Formula, Space group, Case, Theory, Remark, Result
"dangling bond on nitrogen bridging two silicon atoms, with hydrogen introduced, near the interface of a Si2N2O film on (001)-oriented Si", -, "within non-crystalline Si2N2O, 0.4 Å from interface no. 1", HISS, one site in one model; a metastable level in HSE06; a lower structure may be missing; its depth differs with its charge; the same calculation in HSE06 missed its lab check, transition level above valence band of Si (+2/+1) 0.20 eV
CH3NH* → CH2NH* + H* on Al/Ir-terminated IrAl(110), -, -, rev-vdW-DF2, -, C-H distance in the transition state (breaking bond) 1.46 Å; magnitude of the transition state's imaginary frequency (rigid slab) 768 cm-1; net Bader charge on the adsorbate in the transition state -0.62 e; zero-point correction to the forward barrier -0.14 eV
H_i near the pseudomorphic Si0.5Ge0.5/Si(001) interface, -, "6.8 Å into the Si from interface 1, bonded to 2 Si at charge +1, bonded to 1 Si at charge -1", HSE, one site in one model, "net spin moment (charge state +1) 0.00 μB; length of the H atom's shortest bond, to Si (charge state +1) 1.585 Å; intrinsic atomic orbital (IAO) charge of the H atom (charge state +1) -0.14 e"
CH3OH(a) → CH2OH(a) + H(a) on the Al-terminated (110) face of Al3Ti, -, -, harmonic transition-state theory on optB88-vdW//rev-vdW-DF2, the same calculation in rev-vdW-DF2 missed its lab check on barriers, log10 of the forward rate constant in s⁻¹ (200 °C) -4.6; log10 of the forward rate constant in s⁻¹ (300 °C) -1.6; log10 of the forward rate constant in s⁻¹ (400 °C) 0.4; log10 of the reaction probability per collision from the gas (300 °C) -11.8
HfCl4 on hydroxylated anatase TiO2(001) with 4.7 terminal OH per nm², -, "coverage 0.78 × 10¹⁴ cm⁻², molecular state", r2SCAN+rVV10, the real surface's reconstruction is left out, deformation energy of the surface 3.57 eV; deformation energy of the adsorbate 2.65 eV; interaction energy of the deformed adsorbate and surface -7.76 eV; nonlocal dispersion term of the adsorption energy -0.68 eV; zero-point energy change on adsorption 0.03 eV; highest harmonic wavenumber of the adsorbate 375 cm-1
"bare cubic TaN(100), distorted", -, "I atom (in H2ISi; bonded to Si, and to Ta of the surface) of reacted SiH2I2 (split into H2ISi (on Ta) and I (on Ta)), coverage 0.65 per nm²", RPBE ΔSCF on r2SCAN+rVV10 geometries, "its lab check passed, but had no case like this; the thin slab distorts; the surface is metastable, as it has a lower form; the slab is probably too thin, so it may be 0.4 eV off; other products may be lower", "core-level I 3d5/2 binding energy (from the Fermi level, calibrated to one measured line) 620.38 eV"
rhombohedral YOF, R-3m, interstitial B, G₀W₀@r2SCAN + r2SCAN relaxation energies, a lower state may be missing; the host's gap may be too narrow; not converged with the cell's size; not checked against measurements, transition level above valence band (+1/0) 5.17 eV; transition level above valence band (-2/-3) 6.31 eV
C dangling bond on a top-layer C_Si antisite back-bonded to three C atoms near the polar-face SiO2/4H-SiC interface (model 4), -, "0.9 Å into the 4H-SiC from interface 1, the Si face, (0001), of 4H-SiC against SiO2, total charge 0, reaction: C-H + HF → C-F + H2", RPBE, one path at one site in one model; an end point may not be fully relaxed; not checked against measurements, energy of the initial state relative to the neutral passivated site alone and HF in the gas 0.67 eV; energy of the final state relative to the neutral passivated site alone and HF in the gas 1.67 eV; reaction energy from separated reactants to separated products 1.11 eV
reaction cyclo[CH2CH2CH2CH2CH]* → cyclo[CH2CH2CH2CHCH]* + H* on NiSi(111), -, -, non-spin-polarized r2SCAN+rVV10//rev-vdW-DF2, the same calculation in rev-vdW-DF2 missed its lab check; these minima needn't be the lowest, forward barrier from the local minimum just before the transition state 1.345 eV; reverse barrier from the local minimum just after the transition state 0.197 eV
Si-O bond-breaking step in wet etching of a silylated oxide or low-k film by aqueous HF2⁻ (cluster model Si(CH3)3-OSi(OH)3), -, "extra explicit waters: 3, etchant: 1 M, mechanism: associative", ωB97M-V/SMD//B3LYP-D4, this method missed its lab check, electronic energy of the reactant complex relative to the separated reactants -55.6 kJ/mol; electronic energy of the first transition state relative to the separated reactants (Si-F forms and 2 H transfers) 12.0 kJ/mol; electronic energy of the intermediate relative to the separated reactants (adduct) 13.7 kJ/mol; electronic energy of the second transition state relative to the separated reactants (Si-O breaks and H transfer) 9.0 kJ/mol; electronic energy of the product complex relative to the separated reactants -53.5 kJ/mol
α-In2Se3-like monolayer In2S3, -, "+2% in-plane biaxial strain, relaxed starting from a polar phase, metal coordination number 4 in the lower sublayer and 6 in the upper", r2SCAN+rVV10, not checked against measurements, shortest In-S distance (In with 4 neighbors) 2.39 Å; longest In-S distance (In with 4 neighbors) 2.53 Å; shortest In-S distance (In with 6 neighbors) 2.56 Å; longest In-S distance (In with 6 neighbors) 2.79 Å
a-SiO2 (4.1 OH/nm²), -, "reaction O-H* + Hf(NO3)4 → O-Hf(NO3)3* + HNO3 at a full inhibitor layer of acetic acid (bound by AcOH + OH* → C2H3O2* + H2O; 3.4 per nm²), less one molecule per cell,, 1.45 nm² supercell", r2SCAN+rVV10, one patch of a glass that a learned potential made; the slab has a lower form, Bader charge of the reacting H atom at the transition state 0.64 e; Bader charge of the reacting Hf atom at the transition state 2.73 e
wurtzite GaN with Ca on 16.7% of the cation sites and Zr on 16.7% of the cation sites, -, "stress-free, one quasi-random Ga32Ca8Zr8N48 cell, lowest unconstrained path found for polarization reversal in 48 formula units", DFT-LDA, not checked against measurements, switching barrier 67.6 meV per formula unit
wurtzite AlN with Mg on 8.33% of the cation sites and Zr on 8.33% of the cation sites, -, "(0001) film at -1% biaxial strain, one quasi-random Al40Mg4Zr4N48 cell", r2SCAN+rVV10, not checked against measurements, static permittivity perpendicular to c (at fixed strain) 8.47; static permittivity along c (at fixed strain) 10.82
diamond-cubic germanium, -, "N on a lattice site, q = -1", GGA-PBEsol, "from a small supercell, whose images affect the defect strongly; the host's gap nearly or wholly closes in this functional; the force constants are rough", stretching force constant between N and Ge (the 4 nearest Ge) 2.3 eV/Å²
surface reaction CH3C(C)CH_ads → CH3CC_ads + CH_ads at the Al/Co-terminated (110) surface of CoAl, -, -, r2SCAN+rVV10//rev-vdW-DF2, not checked against measurements; the slab's lower magnetic state isn't used, reaction energy (each species adsorbed separately) -0.56 eV
"AlN(10-10), with one NH2 on each top Al and one H on each top N, after adsorbing 6.5 HF per nm²", -, 0.93 nm² cell, r2SCAN+rVV10, -, number of broken back bonds in the cell 0.0
gas-phase dissociative ionization e⁻ + GeH3Me → GeH2Me + H⁺ + 2 e⁻, -, -, ωB97M-V//ωB97X-D3(BJ), not checked against measurements, thermochemical threshold energy at 0 K 17.02 eV
a regular Si-O bond near the interface of SiO2 on Si0.5Ge0.5(001) strained to Si, -, "0.6 Å into the Si0.5Ge0.5 from interface 1, total charge 0, reaction: Si-O + H2 → Si-H + H-O", RPBE, one path at one site in one model; the reactants have a lower arrangement; not checked against measurements, forward barrier 2.20 eV; reaction energy (final less initial state) 1.58 eV
Si(100) 2×1 with both atoms of every dimer bearing one Br, -, "etch step (*Si)2(*SiBr)SiBr + Br2(g) → (*Si)2SiBr2 + *SiBr2 (Br2 breaking the Si-Si dimer bond), 1.18 nm² surface cell", HSE06-D3(BJ)//r2SCAN+rVV10 with a ωB97M-V cluster correction, r2SCAN+rVV10 missed its lab check on barriers; a lower path may exist, activation barrier (from the adsorbed state) 1.18 eV; transition-state energy (relative to the separated reactants) 0.96 eV; overall barrier (largest rise from any state to a later one) 1.18 eV
hawleyite (cadmium sulphide), -, "Cu interstitial, under the most favourable growth conditions for the dopant, Δμ_Cu = 0 eV relative to the elemental phase", r2SCAN with HSE06 band edges + a hydrogenic model with r2SCAN's band mass, a lower state may be missing; not checked against measurements, formation energy with Fermi level at valence band top (charge 0) 1.56 eV
4H-silicon carbide, -, "complex formed by a vacant C site and a vacant Si site, 4H polytype, charge -3, spin 1/2, on the hexagonal site of C and the quasi-cubic site of Si, about Cs symmetry, nucleus: C with 4 Si at 1.87 to 1.90 Å, 4.82 Å from the atom with the most spin, mean of 2 alike", r2SCAN on HSE06 geometries, in a test radical the isotropic part was over 25% off the all-electron value, isotropic ¹³C hyperfine coupling a 32.2 MHz; axial ¹³C hyperfine coupling b (A∥ = a + 2b) 3.15 MHz
B-doped wurtzite GaN with B on 6.25% of cation sites, -, "stress-free, single Ga45B3N48 special quasirandom structure, collective polarization reversal through the hexagonal-BN-like intermediate", r2SCAN+rVV10, not checked against measurements, "switching barrier 454.0 meV per formula unit; energy of the reversed state relative to the start, with the dopants left in place 0.0 meV per formula unit"
HfO2 in the orthorhombic Pbcn structure with 12.5% Sn substitution on the cation sublattice, -, "fully relaxed, single Hf28Sn4O64 SQS", HSE06 on r2SCAN+rVV10 geometries, not checked against measurements, calculated band gap (counting any defect levels) 5.90 eV